* D011 nickel trialuminide, (100) slab, Al-terminated, with Ni beneath: r²SCAN work function 4.30 eV